Simulation summary

[r2SCAN meta-GGA] PaMnFeP2 [I-4m2]: unscreened plasma frequency = 1.57 eV, Fermi velocity vF (rms) = 1.83 ×10⁵ m/s, ρλ = 37.9 ×10⁻¹⁶ Ω m², minimum plasma frequency = 1.42 eV, max. plasma freq. = 1.83 eV, ρλ along the most favorable axis = 29.4 ×10⁻¹⁶ Ω m²
[r2SCAN meta-GGA] Ni5ZnAl4 [No. 123]: unscreened plasma frequency = 6.23 eV, Fermi velocity vF (rms) = 6.34 ×10⁵ m/s, ρλ = 8.21 ×10⁻¹⁶ Ω m², minimum plasma frequency = 5.94 eV, max. plasma freq. = 6.37 eV, ρλ along the most favorable axis = 7.73 ×10⁻¹⁶ Ω m²
[r2SCAN meta-GGA] SrAuZn2Si [Imm2]: unscreened plasma frequency = 5.40 eV, Fermi velocity vF (rms) = 8.34 ×10⁵ m/s, ρλ = 14.6 ×10⁻¹⁶ Ω m², minimum plasma frequency = 4.86 eV, max. plasma freq. = 6.07 eV, ρλ along the most favorable axis = 12.9 ×10⁻¹⁶ Ω m²
[r2SCAN meta-GGA] LaRhCuSn2 [P4/nmm]: unscreened plasma frequency = 4.61 eV, Fermi velocity vF (rms) = 5.97 ×10⁵ m/s, ρλ = 14.6 ×10⁻¹⁶ Ω m², minimum plasma frequency = 3.53 eV, max. plasma freq. = 5.07 eV, ρλ along the most favorable axis = 12.4 ×10⁻¹⁶ Ω m²
[r2SCAN meta-GGA] Au2InSn [No. 6]: unscreened plasma frequency = 7.61 eV, Fermi velocity vF (rms) = 12.1 ×10⁵ m/s, ρλ = 10.8 ×10⁻¹⁶ Ω m², minimum plasma frequency = 6.96 eV, max. plasma freq. = 8.26 eV, ρλ along the most favorable axis = 9.39 ×10⁻¹⁶ Ω m²
[r2SCAN meta-GGA] BaTa2F11 [No. 72]: unscreened plasma frequency = 0.38 eV, Fermi velocity vF (rms) = 1.40 ×10⁵ m/s, ρλ = 494 ×10⁻¹⁶ Ω m², minimum plasma frequency = 0.05 eV, max. plasma freq. = 0.59 eV, ρλ along the most favorable axis = 215 ×10⁻¹⁶ Ω m²
[r2SCAN meta-GGA] Pd3AuGa4 [R3]: unscreened plasma frequency = 4.92 eV, Fermi velocity vF (rms) = 9.06 ×10⁵ m/s, ρλ = 19.1 ×10⁻¹⁶ Ω m², minimum plasma frequency = 4.82 eV, max. plasma freq. = 4.98 eV, ρλ along the most favorable axis = 18.8 ×10⁻¹⁶ Ω m²
[r2SCAN meta-GGA] YNi8In3 [No. 160]: unscreened plasma frequency = 3.28 eV, Fermi velocity vF (rms) = 2.68 ×10⁵ m/s, ρλ = 12.9 ×10⁻¹⁶ Ω m², minimum plasma frequency = 2.80 eV, max. plasma freq. = 3.49 eV, ρλ along the most favorable axis = 11.6 ×10⁻¹⁶ Ω m²
[r2SCAN meta-GGA] Sc2Pt9Au [No. 123]: unscreened plasma frequency = 4.66 eV, Fermi velocity vF (rms) = 3.91 ×10⁵ m/s, ρλ = 10.2 ×10⁻¹⁶ Ω m², minimum plasma frequency = 3.38 eV, max. plasma freq. = 5.18 eV, ρλ along the most favorable axis = 8.67 ×10⁻¹⁶ Ω m²
[r2SCAN meta-GGA] Rh2Ge [No. 62]: unscreened plasma frequency = 2.94 eV, Fermi velocity vF (rms) = 2.38 ×10⁵ m/s, ρλ = 14.9 ×10⁻¹⁶ Ω m², minimum plasma frequency = 2.76 eV, max. plasma freq. = 3.21 eV, ρλ along the most favorable axis = 12.9 ×10⁻¹⁶ Ω m²
[r2SCAN meta-GGA] La5Si3C [P63/mcm]: unscreened plasma frequency = 1.46 eV, Fermi velocity vF (rms) = 1.44 ×10⁵ m/s, ρλ = 37.0 ×10⁻¹⁶ Ω m², minimum plasma frequency = 1.10 eV, max. plasma freq. = 2.00 eV, ρλ along the most favorable axis = 20.1 ×10⁻¹⁶ Ω m²
[r2SCAN meta-GGA] Mg2Pd5Au2 [No. 12]: unscreened plasma frequency = 4.76 eV, Fermi velocity vF (rms) = 5.91 ×10⁵ m/s, ρλ = 14.0 ×10⁻¹⁶ Ω m², minimum plasma frequency = 4.42 eV, max. plasma freq. = 5.33 eV, ρλ along the most favorable axis = 11.1 ×10⁻¹⁶ Ω m²
[r2SCAN meta-GGA] Ag5ScSe4 [No. 12]: unscreened plasma frequency = 0.61 eV, Fermi velocity vF (rms) = 2.59 ×10⁵ m/s, ρλ = 416 ×10⁻¹⁶ Ω m², minimum plasma frequency = 0.36 eV, max. plasma freq. = 0.77 eV, ρλ along the most favorable axis = 295 ×10⁻¹⁶ Ω m²
[r2SCAN meta-GGA] MoMnP [No. 189]: unscreened plasma frequency = 2.12 eV, Fermi velocity vF (rms) = 2.27 ×10⁵ m/s, ρλ = 26.0 ×10⁻¹⁶ Ω m², minimum plasma frequency = 1.82 eV, max. plasma freq. = 2.62 eV, ρλ along the most favorable axis = 17.6 ×10⁻¹⁶ Ω m²
[r2SCAN meta-GGA] Ag2Zn8Ga [No. 12]: unscreened plasma frequency = 8.47 eV, Fermi velocity vF (rms) = 12.4 ×10⁵ m/s, ρλ = 8.98 ×10⁻¹⁶ Ω m², minimum plasma frequency = 7.15 eV, max. plasma freq. = 9.21 eV, ρλ along the most favorable axis = 7.58 ×10⁻¹⁶ Ω m²
[r2SCAN meta-GGA] Ca2CoRhN2 [No. 47]: unscreened plasma frequency = 3.49 eV, Fermi velocity vF (rms) = 4.71 ×10⁵ m/s, ρλ = 21.2 ×10⁻¹⁶ Ω m², minimum plasma frequency = 1.37 eV, max. plasma freq. = 5.35 eV, ρλ along the most favorable axis = 10.6 ×10⁻¹⁶ Ω m²
[r2SCAN meta-GGA] MnCo2Zn [No. 44]: unscreened plasma frequency = 5.59 eV, Fermi velocity vF (rms) = 5.92 ×10⁵ m/s, ρλ = 12.4 ×10⁻¹⁶ Ω m², minimum plasma frequency = 5.29 eV, max. plasma freq. = 5.90 eV, ρλ along the most favorable axis = 11.6 ×10⁻¹⁶ Ω m²
[r²SCAN+rVV10] YScAsTe [R3m]: unscreened plasma frequency = 2.94 eV, Fermi velocity vF (rms) = 3.91 ×10⁵ m/s, ρλ = 23.0 ×10⁻¹⁶ Ω m², minimum plasma frequency = 1.46 eV, max. plasma freq. = 3.46 eV, ρλ along the most favorable axis = 17.1 ×10⁻¹⁶ Ω m²
[r2SCAN meta-GGA] La2Ni4Sb3P [P-4m2]: unscreened plasma frequency = 3.52 eV, Fermi velocity vF (rms) = 5.01 ×10⁵ m/s, ρλ = 20.9 ×10⁻¹⁶ Ω m², minimum plasma frequency = 2.48 eV, max. plasma freq. = 3.94 eV, ρλ along the most favorable axis = 16.5 ×10⁻¹⁶ Ω m²
[r2SCAN meta-GGA] Ag5Zn2Ga12 [C2/m]: unscreened plasma frequency = 4.70 eV, Fermi velocity vF (rms) = 7.39 ×10⁵ m/s, ρλ = 17.5 ×10⁻¹⁶ Ω m², minimum plasma frequency = 3.91 eV, max. plasma freq. = 5.41 eV, ρλ along the most favorable axis = 13.8 ×10⁻¹⁶ Ω m²
[r2SCAN meta-GGA] SrCa4Zn2 [P21/m]: unscreened plasma frequency = 2.15 eV, Fermi velocity vF (rms) = 2.83 ×10⁵ m/s, ρλ = 33.1 ×10⁻¹⁶ Ω m², minimum plasma frequency = 1.93 eV, max. plasma freq. = 2.31 eV, ρλ along the most favorable axis = 29.6 ×10⁻¹⁶ Ω m²
[r2SCAN meta-GGA] SrLa2MgRh [P4/mmm]: unscreened plasma frequency = 3.04 eV, Fermi velocity vF (rms) = 4.59 ×10⁵ m/s, ρλ = 26.3 ×10⁻¹⁶ Ω m², minimum plasma frequency = 2.54 eV, max. plasma freq. = 3.26 eV, ρλ along the most favorable axis = 23.2 ×10⁻¹⁶ Ω m²
[r2SCAN meta-GGA] La3Rh7Au2 [No. 166]: unscreened plasma frequency = 2.88 eV, Fermi velocity vF (rms) = 3.11 ×10⁵ m/s, ρλ = 19.8 ×10⁻¹⁶ Ω m², minimum plasma frequency = 2.03 eV, max. plasma freq. = 3.22 eV, ρλ along the most favorable axis = 16.0 ×10⁻¹⁶ Ω m²
[r2SCAN meta-GGA] HfPdAs [No. 139]: unscreened plasma frequency = 3.55 eV, Fermi velocity vF (rms) = 4.80 ×10⁵ m/s, ρλ = 19.7 ×10⁻¹⁶ Ω m², minimum plasma frequency = 3.44 eV, max. plasma freq. = 3.75 eV, ρλ along the most favorable axis = 17.3 ×10⁻¹⁶ Ω m²
[r2SCAN meta-GGA] MgAu2Zn3 [No. 71]: unscreened plasma frequency = 6.46 eV, Fermi velocity vF (rms) = 9.53 ×10⁵ m/s, ρλ = 12.1 ×10⁻¹⁶ Ω m², minimum plasma frequency = 5.95 eV, max. plasma freq. = 6.81 eV, ρλ along the most favorable axis = 11.1 ×10⁻¹⁶ Ω m²
[r2SCAN meta-GGA] Ca2Au2In [No. 71]: unscreened plasma frequency = 4.74 eV, Fermi velocity vF (rms) = 6.59 ×10⁵ m/s, ρλ = 16.4 ×10⁻¹⁶ Ω m², minimum plasma frequency = 3.58 eV, max. plasma freq. = 5.55 eV, ρλ along the most favorable axis = 12.7 ×10⁻¹⁶ Ω m²
[r²SCAN+rVV10] Cs2CrSe3 [No. 63]: unscreened plasma frequency = 1.01 eV, Fermi velocity vF (rms) = 1.79 ×10⁵ m/s, ρλ = 94.9 ×10⁻¹⁶ Ω m², minimum plasma frequency = 0.49 eV, max. plasma freq. = 1.56 eV, ρλ along the most favorable axis = 43.3 ×10⁻¹⁶ Ω m²
[r2SCAN meta-GGA] NiPS [P213]: unscreened plasma frequency = 2.91 eV, Fermi velocity vF (rms) = 2.96 ×10⁵ m/s, ρλ = 19.3 ×10⁻¹⁶ Ω m², spin polarization P of the electric current = 19 %
[r2SCAN meta-GGA] Ca2AgSi3 [Fddd]: unscreened plasma frequency = 1.65 eV, Fermi velocity vF (rms) = 3.69 ×10⁵ m/s, ρλ = 69.1 ×10⁻¹⁶ Ω m², minimum plasma frequency = 1.27 eV, max. plasma freq. = 1.81 eV, ρλ along the most favorable axis = 58.2 ×10⁻¹⁶ Ω m²
[r2SCAN meta-GGA] SrLaRh2O6 [No. 31]: unscreened plasma frequency = 1.38 eV, Fermi velocity vF (rms) = 1.46 ×10⁵ m/s, ρλ = 41.8 ×10⁻¹⁶ Ω m², minimum plasma frequency = 1.33 eV, max. plasma freq. = 1.44 eV, ρλ along the most favorable axis = 37.7 ×10⁻¹⁶ Ω m²
[r2SCAN meta-GGA] Ru3GaAl2 [No. 65]: unscreened plasma frequency = 6.91 eV, Fermi velocity vF (rms) = 5.45 ×10⁵ m/s, ρλ = 6.34 ×10⁻¹⁶ Ω m², minimum plasma frequency = 6.56 eV, max. plasma freq. = 7.08 eV, ρλ along the most favorable axis = 5.80 ×10⁻¹⁶ Ω m²
[r2SCAN meta-GGA] LaY4Rh5 [No. 123]: unscreened plasma frequency = 4.02 eV, Fermi velocity vF (rms) = 5.10 ×10⁵ m/s, ρλ = 17.3 ×10⁻¹⁶ Ω m², minimum plasma frequency = 3.96 eV, max. plasma freq. = 4.16 eV, ρλ along the most favorable axis = 16.6 ×10⁻¹⁶ Ω m²